DFT results

At the r²SCAN level, an excess Co atom dissolved in P-doped SiO2 glass with P:Si of 1:8 (ground-state site in each structural model, averaged over models) (remark: not checked against measurements; the glass is a bond-switching model; charge or spin leaves the guest in some cells; an electronic state is unsure; inside a band) shows a triple donor level (2+/3+) above Ev of -1.36 eV.
According to r²SCAN, Sc on Hf's site next to a vacancy of O in HfZrO4 [Pc] (on the O site with 2 Hf + 1 Zr neighbours at a mean 2.11 Å, net spin 1 μB at charge +2 and 0 μB at charge +1) (remark: one charge would lose its carrier to a band; the host itself traps this carrier about as well; this method missed its lab check) has a double donor level (+/2+) above Ev of -0.21 eV and a double donor level (+/2+) below Ec of 4.68 eV.
According to HSE06, the Fᵢ-Sb_Si complex in diamond cubic Si [#227] (spin-polarized, total moment 0 μB at charge state +2 and 1 μB at charge state +1) (remark: one charge is never the lowest (negative U); the pair isn't bound at some charges) has a double donor level (+/2+) above Ev of 0.78 eV and a double donor level (+/2+) below Ec of 0.36 eV.
According to r²SCAN, Cl on C's site next to vanadium (V, which isn't a vacancy) on Si's site in 4H-SiC [P63mc] (on the quasi-cubic site of C and the quasi-cubic site of Si, net spin 2 μB at charge +2 and 3 μB at charge +1) (remark: the spin is unsure; this method missed its lab check) has a double donor level (+/2+) above Ev of 1.78 eV and a double donor level (+/2+) below Ec of 0.82 eV.
According to DD-r2SCAN, the Va_Ge-C_Si complex in zinc-blende Si₀.₅Ge₀.₅ [#216] (chemically ordered alloy, total spin moment of 0 μ_B in the 0 charge state and 1 μ_B in the -1 charge state) (remark: the same atoms are lower as another defect; the spin is unsure; may be a broken-symmetry spin state) has an acceptor level (-/0) above Ev of 0.46 eV and an acceptor level (-/0) below Ec of 0.64 eV.
According to HSE06, a Coᵢ center in ceria (CeO₂) [#225] (remark: a lower state may be missing; less sure for a partly filled d or f shell; r2SCAN misplaces the host's 4f levels; the host's gap may be too narrow; this method missed its lab check) has a transition level (2+/4+) above Ev of 0.71 eV, a transition level (2+/4+) below Ec of 2.92 eV, a double donor level (+/2+) above Ev of 3.19 eV and a double donor level (+/2+) below Ec of 0.44 eV.
At the r2SCAN with HSE06 band edges + a polaron self-interaction correction level, a Bi_Mg center in cubic ordered Mg₀.₂₅Zn₀.₇₅Se [#215] (ordered alloy) (remark: spin-orbit coupling matters here, and is left out; the host's gap may be too narrow) shows a donor level (0/+) above Ev of 2.08 eV and a donor level (0/+) below Ec of 0.56 eV.
According to r²SCAN, Sc on Hf's site next to Ta on Hf's site in HfO2 [Pca21] (in its lowest form at each charge) (remark: one charge would lose its carrier to a band; not checked against measurements) has a donor level (0/+) above Ev of -0.05 eV, a pressure derivative of the (+1/0) level position above the valence-band maximum of -1 meV/GPa and a rate of change with pressure of EC − ET for the (+1/0) level of 12 meV/GPa.